Calculated properties

| crystal | system | functional | remark | binding energy (positive if bound) relative to a free H atom and a free OH radical (charge +2 before and after) [eV] | binding energy (positive if bound) relative to a free H atom and a free OH radical (charge +1 before and after) [eV] | binding energy (positive if bound) relative to a free H atom and a free OH radical (charge 0 before and after) [eV] | binding energy (positive if bound) relative to a free H atom and a free OH radical (Fermi level at the VBM of 4H-SiC) [eV] | binding energy (positive if bound) relative to a free H atom and a free OH radical (Fermi level at mid-gap of 4H-SiC) [eV] | binding energy (positive if bound) relative to a free H atom and a free OH radical (Fermi level at the CBM of 4H-SiC) [eV] |
|---|---|---|---|---|---|---|---|---|---|
| O vacancy with added H and OH near the interface of SiO2 on the polar faces of 4H-SiC | 0.9 Å into the amorphous SiO2 from interface 1, the Si face, (0001), of 4H-SiC against SiO2 | HSE | one site in one model; a lower structure may be missing; not checked against measurements | 8.72 | 8.65 | 6.28 | 8.72 | 6.84 | 6.28 |